Computed values

According to HSE06, Ge1 Li4 S6 Si1 (P1) has a CBM effective mass of 1.18 m0.
According to r²SCAN, Au1 F6 Ga1 Na2 (C2/m) (+1% biaxial strain in the (100) plane) has a CBM effective mass of 0.87 m0.
At the HLE16 level, Lu2 N4 Nb1 O2 Ta1 (Pm) (remark: doubtful) shows a CBM effective mass of 3.64 m0.
According to PBEsol, Mn2 O6 Ti1 Zn1 (R3) (-0.75% biaxial strain in the (0001) plane) (remark: doubtful) has a CBM effective mass of 1.48 m0.
At the r²SCAN level, CsPbBr3 (P4/mbm) shows a CBM effective mass of 0.25 m0.
At the LAK level, Al1 B4 N5 (I$\bar{4}$m2) (-0.5% biaxial strain in the (100) plane) shows a CBM effective mass of 0.51 m0.
At the rVV10 level, CH$_3$GeNO (Pnma) (at 2 GPa) shows a CBM effective mass of 0.88 m0.
According to HSE06, LaTaO4 (Pbca) (-2.4% biaxial strain in the (001) plane) has a CBM effective mass of 0.54 m0.
At the r²SCAN level, Hg1 Se1 Te1 Zn1 (P$\bar{4}$m2) (remark: doubtful: the gap is so narrow that the bands may be inverted) shows a CBM effective mass of 0.03 m0.
According to TPSS, Ca1 Pb1 Te2 (P4/mmm) has a CBM effective mass of 0.14 m0.
According to PBEsol, Mg4SSe3 (Amm2) (+3.6% biaxial strain in the (001) plane, other dimensions held) has a CBM effective mass of 0.20 m0.
At the r2SCAN+D3(BJ) level, B2 C8 Hg1 N8 (P$\bar{3}$m1) (at 1 GPa) shows a CBM effective mass of 1.19 m0.
At the r²SCAN level, Cd6 O8 Ti1 (Fm$\bar{3}$m) shows a CBM effective mass of 0.22 m0.
At the PBEsol level, rhombohedral BiFeO$_3$ (+6.75% shear strain between [1-100] and [0001]) (remark: doubtful) shows a CBM effective mass of 6.86 m0.
According to AM05, B4SbAsP2 (Pm) (+1.5% shear strain between [010] and [001]) (remark: doubtful: the gap is so narrow that the bands may be inverted) has a CBM effective mass of 0.31 m0.
At the TASK level, Ca3 Lu1 N1 P2 (Immm) shows a CBM effective mass of 0.30 m0.
At the r2SCAN+D3(BJ) level, Br2 I1 Nb1 O1 (C2) (remark: doubtful) shows a CBM effective mass of 3.84 m0.
At the mTASK level, Al2 Mg1 S2 Se2 (C2) shows a CBM effective mass of 0.41 m0.
At the TASK level, Al1 N4 Sc1 Y2 (Pmm2) shows a CBM effective mass of 0.32 m0.
At the PBEsol level, Br1 I1 Li2 (P4/mmm) (remark: doubtful) shows a CBM effective mass of 0.34 m0.
At the PBEsol level, NiAs-type MgTe (+4.5% biaxial strain in the (0001) plane, other dimensions held) shows a CBM effective mass of 0.28 m0.
According to r2SCAN+D3(BJ), C$_6$H$_8$Cl$_4$Hg$_2$N$_2$ (P$\bar{1}$) has a CBM effective mass of 1.86 m0.
According to LDA, Mg5S3Se2 (Cm) has a CBM effective mass of 0.21 m0.
According to HSE06+D3, C$_5$H$_4$N$_2$O$_2$ (P2$_1$/m) (-3% uniaxial strain along [010]) (remark: doubtful) has a CBM effective mass of 2.74 m0.